Calculated properties

Ga7P3Bi3Sb in R3m was studied in SevenNet-l3i5 (machine-learned potential), where its bulk modulus equals 49 GPa.
In experiments on unstrained ThO2 (Fm-3m), the thermal conductivity is 13 W/(m K) (300 K) and the thermal conductivity is 0.126 W/(cm K) (ceramic, 303 K, sintered, density 9.525 g/cm3, not porosity-corrected). In experiments on unstrained ThO2 (cubic, Fm-3m), the thermal conductivity is 10 W/(m K) (ceramic, 293 K). Within PET-MAD-S 1.6+D3(BJ) (machine-learned potential), ThO2 in Fm-3m (-0.75% uniaxial strain along [111]) is found to have a mean lattice thermal conductivity at 300 K of 13.49 W/(m K), a lattice thermal conductivity across the c axis at 300 K of 12.92 W/(m K), a lattice thermal conductivity along the c axis at 300 K of 14.64 W/(m K) and a mean lattice thermal conductivity at 300 K with a single isotope of each element of 13.50 W/(m K).